According to r2SCAN+rVV10, Y in place of Hf paired with a vacancy of O at the 180° domain wall on (100) in polar orthorhombic (Pca21) HfO2 (with the tetragonal pattern reversed and the polar layers in register, charge +1, defect at (0, 0, 0) and (-0.25, -0.25, 0.25) of the non-polar parent's cell, 3-fold O site, one defect per 51 Å² of wall) (remark: not checked against measurements; uncorrected for its images' field, which can attract the wall) has a size of its energy difference between the two domains of 0.001 eV.
At the PBE0-D3(BJ) on r2SCAN+rVV10 geometries level, the reaction Si-N + H2 → Si-H + H-N of one molecule with one Si-N bond in Si$_2$N$_2$O (amorphous) (at one 1.77 Å bond picked for a low transition state, with the attacked Si bonded to 4 N, and the leaving N to 3 Si at angles of 120° and 132° to the bond) (remark: barely checked against measurements; a learned potential made the glass; other bonds change too; probably about 0.2 eV too low, to judge by coupled cluster on molecules; the highest of 2 saddles) shows a transition-state energy (relative to the free gas and the empty glass) of 1.09 eV and an activation barrier (from the molecule's lowest state beside the bond) of 0.63 eV.
At the r²SCAN level, O interstitial in an amorphous In-Ga mixed oxide (In:Ga = 1:5 by moles of metal) (at a site where it rests at charge 0 as a peroxide ion, with O bonded to Ga at 2.00 Å, Ga at 2.02 Å, and O bonded to Ga at 1.86 Å, In at 2.52 Å, Fermi level at the conduction band minimum, against ½O2) (remark: a learned potential made the glass; not checked against measurements, and a related check on crystals missed; a single hole may be bound too weakly; one site in one model) shows a formation energy (charge -1) of 0.02 eV.
At the r2SCAN on r2SCAN+rVV10 geometries level, the reaction Si-O + HF → Si-F + H-O of one molecule with one Si-O bond in SiO$_2$ (amorphous) (at one 1.62 Å bond picked as typical, with the attacked Si bonded to 4 O, and the leaving O to 2 Si at an angle of 128° to the bond) (remark: the same calculation in r2SCAN+rVV10 missed its lab check on reaction energies; a learned potential made the glass) shows a reaction energy (from the free gas and the empty glass, negative if favourable) of 0.40 eV.
According to ωB97M-V//PBE0-D3(BJ), the gas-phase reaction SiF3(OiPr) → SiF3(OH) + propene (remark: not checked against measurements) has a reaction enthalpy at 298 K of 63.9 kJ/mol, a Gibbs energy of reaction at 298 K and 1 bar of 12 kJ/mol, a Gibbs energy of reaction at 500 K and 1 bar of -25 kJ/mol and a Gibbs energy of reaction at 700 K and 1 bar of -63 kJ/mol.
According to r2SCAN+rVV10, the reaction SiH2Cl2(g) → SiHCl2* + H* (dissociative adsorption) at neighbouring atoms of two dimers in one row (bare Ge and bare Ge) on clean Si(001)-2x1 (2.36 nm² cell) (remark: a state with two lone dangling bonds may have a lower, spin-polarized form) has a length of the new Si-Ge bond in the product of 2.36 Å and a length of the new H-Ge bond in the product of 1.53 Å.
According to r2SCAN + Landauer transport, the hcp Ru(0001) / 4 atomic planes of Mo2N (fcc metal with ordered N in half of its octahedral holes)(001) / hcp Ru(0001) junction (listed from the bottom up, matched at 17:6:17 surface cells, strained by up to 2.3%, each crystal's close-packed rows turned from the last one's by 4° then 4°) (remark: this method missed its lab check on sharp joins of pure metals; an idealized interface) has a specific resistance of 2.08 fΩ m², a mean electron reflection probability of 77.9 % and a Landauer conductance per area of 0.3737 ×10¹⁵ S/m².
At the r²SCAN level, Ag on Ta's site in amorphous TaC (mean over sites) (remark: a learned potential made the glass) shows a Bader charge of Ag of 0.15 e, a Bader volume of Ag of 16.3 Å³, a magnetic moment of Ag of 0.0 μB and a distance from Ag to its nearest atom of 2.28 Å.
At the r2SCAN+rVV10 level, the reaction [C8H17S]* + Hf(NMe2)4 → NMe2* + [C8H17S]Hf(NMe2)3 (Hf(NMe2)4 = tetrakis(dimethylamido)hafnium) at a full inhibitor layer of 1-octanethiol (bound by OctSH → C8H17S* + ½ H2; 6.1 per nm²), less one molecule per cell, on clean (111) facet of Cu (1.48 nm² cell) (remark: not checked against measurements; from a constrained structure, not a true saddle) shows a transition-state energy (relative to the separated reactants) of 4.91 eV and an activation barrier (from the adsorbed state) of 5.52 eV.
According to PBEsol, Ge (space group Fd-3m) (under a constant hydrostatic pressure of 8 GPa, in shear on (111) along [11-2], other stresses relaxed, stress and strain counted from the hydrostatic state) (remark: not checked against measurements) has an ideal shear strength (first peak of the true stress) of 4.13 GPa and an engineering shear strain at the peak stress of 21 %.
According to r²SCAN, an O atom (bonded to 1 In and 2 Ga; 3.43 Å from the defect) at an O vacancy (charge 0; the missing O was bonded to 1 In and 2 Ga; nearest metals Ga at 1.7 Å, In at 2.0 Å, Ga at 2.1 Å, Ga at 3.0 Å and Zn at 3.3 Å) in a-InGaZnO$_4$ (cooling rate 270 K/ps) (remark: such values missed their lab check; a learned potential made the glass) has a quadrupole coupling C_Q of ¹⁷O of 4.67 MHz and a field-gradient asymmetry η of 0.29.
According to HSE06, interstitial hydrogen close to the interface of SiO$_2$ with the (001) face of silicon (model 2) (5.3 Å into the amorphous SiO2 from interface 1, bonded to 1 O at charge +1, bonded to 1 Si at charge -1) (remark: one site in one model; its depth differs with its charge) has a net spin moment (charge state -1) of 0.00 μB, a length of the H atom's shortest bond, to Si (charge state -1) of 1.482 Å and an intrinsic atomic orbital (IAO) charge of the H atom (charge state -1) of -0.20 e.
At the harmonic transition-state theory on RPBE//rev-vdW-DF2 level, the Ru(0001) surface reaction Cp + O → cyclo[CCHCHCHCH] + OH (all species adsorbed) shows a log10 of the forward rate constant in s⁻¹ (200 °C, per site at unit coverages) of -5.1, a log10 of the forward rate constant in s⁻¹ (300 °C, per site at unit coverages) of -1.9, a log10 of the forward rate constant in s⁻¹ (400 °C, per site at unit coverages) of 0.3 and a log10 of the backward rate constant in s⁻¹ (300 °C, per site at unit coverages) of 7.0.
At the rev-vdW-DF2//PBE0-D3(BJ) level, the gas-phase reaction AlH(CH3)2 → AlH(CH2) + CH4 (remark: the same calculation in ωB97M-V missed its lab check on main-group barriers) shows an activation enthalpy at 298 K (one step) of 286.5 kJ/mol.
At the HSE06 + one-dimensional multiphonon theory level, interstitial H in monoclinic HfO2 (space group P21/c) (net spin 0 μB at charge +1 and 1 μB at charge 0, in a metastable form at charge 0) (remark: one charge is never the lowest (negative U); from an extrapolated curve; near or past the s-wave limit, so it only shows fast capture; such values missed their lab check badly, and real capture can be far faster) shows a direct multiphonon capture cross-section at 300 K (electron capture at charge +1) of 6.4e-14 cm², a direct multiphonon capture cross-section at 150 K (electron capture at charge +1) of 4.9e-14 cm², a direct multiphonon capture cross-section at 450 K (electron capture at charge +1) of 7.7e-14 cm², a direct multiphonon capture coefficient at 300 K (electron capture at charge +1) of 6e-07 cm³/s and an activation energy of the capture cross-section near 300 K (electron capture at charge +1) of 0.01 eV.
According to r²SCAN, Ba3 Bi4 Li4 (space group #71) (axes a < b < c) (remark: without dispersion, so weakly bound layers or chains may lie too far apart) has a lattice constant a of 5.109 Å, a lattice constant b of 7.858 Å and a lattice constant c of 16.823 Å.